Calculated properties

magnesium germanium diphosphide in P-4m2, uniaxially strained by -1.5% along [100] | r²SCAN | energy difference ΔE with respect to the unstrained lattice: 1.907 meV atom⁻¹ | uniaxial tensile stress (negative in compression): -1.827 GPa
Mo2Pd5Ir in Amm2, [100]–[001] shear strain: +1.12% | SevenNet-0 (machine-learned potential) | energy difference ΔE with respect to the unstrained lattice: 0.394 meV atom⁻¹ | σ_shear: 0.742 GPa
Ta3Pd2 in I4/mmm, -2% biaxial strain parallel to (001) | GGA-PBEsol (remark: doubtful) | energy difference ΔE with respect to the unstrained lattice: 12.22 meV atom⁻¹
Mg2HfO4 in C2/m, -2.25% biaxial (100) strain at constant perpendicular cell length | optB88-vdW | energy difference ΔE with respect to the unstrained lattice: 13.31 meV atom⁻¹ | mean in-plane stress (negative in compression): -8.123 GPa
MgZn3S3Se in Amm2, -2% biaxial strain in the (001) plane | PET-OMAD-S (machine-learned potential) | energy difference ΔE with respect to the unstrained lattice: 3.933 meV atom⁻¹ | mean in-plane stress (negative in compression): -1.543 GPa
Nb6Cr in C2/m, uniaxially strained by +1% along [100] | SevenNet-l3i5 (machine-learned potential) | energy difference ΔE with respect to the unstrained lattice: 0.349 meV atom⁻¹ | uniaxial tensile stress (negative in compression): 0.626 GPa
MgCd5S6 in Cm, -3.6% biaxial strain in the (010) plane | r2SCAN+rVV10 | energy difference ΔE with respect to the unstrained lattice: 16.59 meV atom⁻¹ | mean in-plane stress (negative in compression): -2.904 GPa
chalcopyrite-type CuPN2, -2.4% biaxial (110) strain at constant perpendicular cell length | PET-OMat-S+D3(BJ) (machine-learned potential) | energy difference ΔE with respect to the unstrained lattice: 18.65 meV atom⁻¹ | mean in-plane stress (negative in compression): -13.80 GPa